Computed values

## Al2PAs (#156), +0.5% uniaxial strain along [11-20]
LDA results
total (electronic + ionic) dielectric constant: 11

## WMoS4 (P-6m2), +2.4% biaxial strain in the (0001) plane
PBE+D3(BJ) results
remark: doubtful
total (electronic + ionic) dielectric constant: 13

## WZ aluminum arsenide, +0.75% uniaxial strain along [1-100]
LDA results
total (electronic + ionic) dielectric constant: 11
measured: unstrained AlAs (zincblende, F-43m): static permittivity 10.1 (298 K)

## YAl2InN4 (#10)
PBEsol results
total (electronic + ionic) dielectric constant: 33

## Ti2N2O (#36), on the lattice of Ge2N2O
PBEsol results
total (electronic + ionic) dielectric constant: 12

## tetragonal hafnia
PBE results
total (electronic + ionic) dielectric constant: 137
measured: HfO2 (phase not stated): static permittivity 25 (298 K)

## CsCl-type sodium bromide
PBE results
total (electronic + ionic) dielectric constant: 29
measured: NaBr (Fm-3m): static permittivity 6.37

## MgZn3S4 (#156)
r2SCAN+D3(BJ)-ATM results
total (electronic + ionic) dielectric constant: 8

## AlInN2 (#156)
r2SCAN results
total (electronic + ionic) dielectric constant: 10

## wurtzite AlN (P63mc), +3% biaxial strain in the (0001) plane, other dimensions held
r2SCAN results
total (electronic + ionic) dielectric constant: 9
measured: unstrained AlN (hexagonal, P63mc): static permittivity 8.9 (at 1 MHz)

## In2AlP3 (#44)
PBEsol results
remark: doubtful
total (electronic + ionic) dielectric constant: 13

## hexagonal zinc telluride (#186), at 6 GPa
PBEsol results
total (electronic + ionic) dielectric constant: 10
measured: ZnTe (sphalerite, F-43m) at ambient pressure: static permittivity 9.67